Computed values

formula	system	method	remark	result
AlN(0001) fully covered by NH<sub>2</sub> and NH<sub>3</sub> in a 3:1 ratio, one per top Al site	tricarbonyl(trimethylenemethane)ruthenium adsorbed, 1.00 nm² cell	r2SCAN+rVV10	the polar slab has an unscreened field	adsorption-induced dipole moment per cell, positive if its positive end points away from the surface 0.04 e Å; zero-point energy (ZPE) contribution to the adsorption energy 0.01 eV; ΔS<sub>ads</sub> (harmonic, 250 °C, 1 bar) -171 J/(mol K)
a-HfO<sub>2</sub> with a surface OH coverage of 6.7 per nm²	imidazole adsorbed, 1.19 nm² cell	r2SCAN+rVV10	one patch of a glass that a learned potential made	adsorption-induced dipole moment per cell, positive if its positive end points away from the surface 0.20 e Å; zero-point energy (ZPE) contribution to the adsorption energy 0.07 eV; ΔS<sub>ads</sub> (harmonic, 250 °C, 1 bar) -180 J/(mol K)
amorphous MoO3 with 4.1 OH per nm² (a model of molybdenum's native oxide)	tetrakis(dimethylamido)molybdenum adsorbed, 1.46 nm² cell	r2SCAN+rVV10	one patch of a glass that a learned potential made	adsorption-induced dipole moment per cell, positive if its positive end points away from the surface 1.50 e Å; zero-point energy (ZPE) contribution to the adsorption energy 0.15 eV; ΔS<sub>ads</sub> (harmonic, 250 °C, 1 bar) -226 J/(mol K)
bare Mo(110)	H2 adsorbed on a full inhibitor layer of methanethiol (bound by MeSH → CH3S* + ½ H2; 7.8 per nm²), 1.54 nm² cell	r2SCAN+rVV10	-	adsorption-induced dipole moment per cell, positive if its positive end points away from the surface 0.00 e Å; adsorbate-induced work function shift -0.01 eV; zero-point energy (ZPE) contribution to the adsorption energy 0.02 eV; ΔS<sub>ads</sub> (harmonic, 250 °C, 1 bar) -49 J/(mol K)
a-SiO<sub>2</sub> with a surface OH coverage of 4.1 per nm²	(diisopropylamino)silane adsorbed, 1.45 nm² cell	r2SCAN+rVV10	one patch of a glass that a learned potential made; the reference surface relaxed to a lower form; the slab has a lower form	adsorption-induced dipole moment per cell, positive if its positive end points away from the surface -0.10 e Å; zero-point energy (ZPE) contribution to the adsorption energy 0.05 eV; ΔS<sub>ads</sub> (harmonic, 250 °C, 1 bar) -217 J/(mol K)
H-passivated Si(110) with a single H bonded to every outermost Si atom	Si2H6 adsorbed, 1.25 nm² cell	r2SCAN+rVV10	-	adsorption-induced dipole moment per cell, positive if its positive end points away from the surface 0.00 e Å; zero-point energy (ZPE) contribution to the adsorption energy 0.02 eV; ΔS<sub>ads</sub> (harmonic, 250 °C, 1 bar) -125 J/(mol K)
amorphous Al2O3 with 7.2 OH per nm²	(dimethylamino)dimethyl(3,3,3-trifluoropropyl)silane adsorbed, 1.11 nm² cell	r2SCAN+rVV10	one patch of a glass that a learned potential made; the slab has a lower form	adsorption-induced dipole moment per cell, positive if its positive end points away from the surface 0.54 e Å; zero-point energy (ZPE) contribution to the adsorption energy 0.13 eV; ΔS<sub>ads</sub> (harmonic, 250 °C, 1 bar) -249 J/(mol K)
Cu<sub>2</sub>O(100) with bridging OH at an areal density of 5.6/nm², standing in for copper's native oxide	methoxo(methyl)bis(methylcyclopentadienyl)hafnium adsorbed, 1.43 nm² cell	r2SCAN+rVV10	-	adsorption-induced dipole moment per cell, positive if its positive end points away from the surface 0.46 e Å; zero-point energy (ZPE) contribution to the adsorption energy 0.04 eV; ΔS<sub>ads</sub> (harmonic, 250 °C, 1 bar) -225 J/(mol K)
a-Si<sub>3</sub>N<sub>4</sub> (4.3 NH<sub>2</sub>/nm², 4.3 NH/nm²) after the reaction N-H* + WCl<sub>5</sub> → N-WCl<sub>4</sub>* + HCl	H2 adsorbed, 1.16 nm² cell	r2SCAN+rVV10	one patch of a glass that a learned potential made; the slab has a lower form	adsorption-induced dipole moment per cell, positive if its positive end points away from the surface 0.08 e Å; zero-point energy (ZPE) contribution to the adsorption energy 0.06 eV; ΔS<sub>ads</sub> (harmonic, 250 °C, 1 bar) -77 J/(mol K)
bare Cu(111)	H2O adsorbed on a full inhibitor layer of 3-hexyne (bound by hexyne → C6H9* + ½ H2; 2.7 per nm²), 1.48 nm² cell	r2SCAN+rVV10	-	adsorption-induced dipole moment per cell, positive if its positive end points away from the surface -0.17 e Å; adsorbate-induced work function shift 0.21 eV; zero-point energy (ZPE) contribution to the adsorption energy 0.04 eV; ΔS<sub>ads</sub> (harmonic, 250 °C, 1 bar) -115 J/(mol K)
θ-TaN(0001), with a full layer of NH in the places of the next N	HfCl4 adsorbed, 0.89 nm² cell	r2SCAN+rVV10	its electronic state is in doubt	adsorption-induced dipole moment per cell, positive if its positive end points away from the surface -1.63 e Å; adsorbate-induced work function shift 3.32 eV; zero-point energy (ZPE) contribution to the adsorption energy 0.00 eV; ΔS<sub>ads</sub> (harmonic, 250 °C, 1 bar) -186 J/(mol K)
a-Ta<sub>2</sub>O<sub>5</sub> with a surface OH coverage of 4.7 per nm²	tetrakis(ethylmethylamido)hafnium adsorbed, 1.27 nm² cell	r2SCAN+rVV10	crowded by its periodic images; one patch of a glass that a learned potential made; the slab has a lower form	adsorption-induced dipole moment per cell, positive if its positive end points away from the surface 0.21 e Å; zero-point energy (ZPE) contribution to the adsorption energy 0.15 eV; ΔS<sub>ads</sub> (harmonic, 250 °C, 1 bar) -276 J/(mol K)